Calculated properties

| Compound | System | Theory | Remark | Result |
|---|---|---|---|---|
| AlCl₃ on the 2×1 reconstructed Si(100) surface terminated by one Br per dimer atom | molecular adsorption, coverage 0.85 nm⁻² | ωB97M-V//r²SCAN+rVV10 | not checked against measurements; counts from the monomer, though the vapour can be largely dimers | adsorption energy (negative if bound) -0.55 eV |
| BMe3 adsorbed on fluorinated α-Al2O3(0001), with 15.3 bridging F per nm² | molecular adsorption, coverage 0.73 nm⁻² | r²SCAN+rVV10 | not checked against measurements | adsorption energy (negative if bound) -0.31 eV |
| Ga(NEt2)3 adsorbed on α-cristobalite SiO2(101) with 4.9 single silanols per nm² | molecular adsorption, coverage 0.61 nm⁻² | HSE06-D3//r²SCAN+rVV10 | the same calculation in r2SCAN+rVV10 missed its lab check; counts from the monomer, though the vapour can be largely dimers; at best metastable, as a reacted form is lower in r2SCAN+rVV10 | adsorption energy (negative if bound) -1.34 eV |
| NH2 adsorbed on hydroxylated monoclinic HfO2(-111), with 2.3 terminal OH, 2.3 bridging OH and 2.3 H2O per nm² | coverage 0.76 per nm², intact | HSE06-D3//r²SCAN+rVV10 | not checked against measurements | adsorption energy (negative if bound) -0.94 eV |
| ZnEt2 adsorbed on β-Si3N4(0001) with 6.0 OH and 6.0 NH per nm² | coverage 0.67 per nm², intact | rev-vdW-DF2//r²SCAN+rVV10 | not checked against measurements; the surface is metastable, as it has a lower form | adsorption energy (negative if bound) -0.43 eV |
| SiHBr₃ on the Si-terminated (021) facet of TiSi₂ in the C49 structure (axis convention a < c < b) | - | optB88-vdW//rev-vdW-DF2 | the same calculation in rev-vdW-DF2 missed its lab check | adsorption energy (negative if bound) -0.54 eV; formation energy (against HBr(g), SiH4(g) and H2(g)) -2.90 eV |
| CH₃CH₂CH₂CH₃_ads on iridium (211) | - | r²SCAN+rVV10//rev-vdW-DF2 | the same calculation in rev-vdW-DF2 missed its lab check | adsorption energy (negative if bound) -0.85 eV; formation energy (against CH4(g) and H2(g)) 1.36 eV |
| clean NiSi(010) with adsorbed Si₂Cl₆, face indexed in Pnma with b the shortest axis | molecular adsorption, coverage 0.89 nm⁻² | vdW-DF2 | not checked against measurements; the thin slab distorts; the surface is metastable, as it has a lower form; at best metastable, as a reacted form is lower in r2SCAN+rVV10 | adsorption energy (negative if bound) -0.50 eV |
| atomic Cl adsorbed on Mo(321) precovered with 16.2 Si per nm² | 1.11 nm² cell | rev-vdW-DF2 | this method missed its lab check on clean surfaces; the surface itself rearranges | adsorption energy (negative if bound) -3.50 eV; change in adsorption energy from the clean surface (positive if weaker) 1.20 eV |
| bare m-ZrO₂(1̄11) with adsorbed TiBr₄ | molecular adsorption, coverage 0.75 nm⁻² | RPBE-D3//r²SCAN+rVV10 | not checked against measurements | adsorption energy (negative if bound) -2.43 eV |
| acetic acid adsorbed on chlorinated rutile TiO2(110), with 2.6 terminal Cl and 2.6 bridging Cl per nm² | coverage 0.87 per nm², intact | RPBE-D3//r²SCAN+rVV10 | not checked against measurements; depends on the slab's thickness | adsorption energy (negative if bound) -1.10 eV |
| GaCl₃ on clean Rh(111) | molecular adsorption, coverage 1.01 nm⁻² | r²SCAN+rVV10 | this method missed its lab check; counts from the monomer, though the vapour can be largely dimers; at best metastable, as a reacted form is lower in r2SCAN+rVV10 | adsorption energy (negative if bound) -2.78 eV |
| Zr(NMe2)4 adsorbed on TiN(111), with a full layer of O in the places of the next N | molecular adsorption, coverage 0.68 nm⁻² | vdW-DF2 | not checked against measurements; partly dissociated, with a bond stretched by over 18%; an idealized termination; at best metastable, as a reacted form is lower in r2SCAN+rVV10; a bond of the surface opens | adsorption energy (negative if bound) -2.94 eV |
| HfCl₄/H(1 ML, fcc)/Co(0001) | molecular adsorption, coverage 1.19 nm⁻² | vdW-DF2 | not checked against measurements | adsorption energy (negative if bound) -0.42 eV |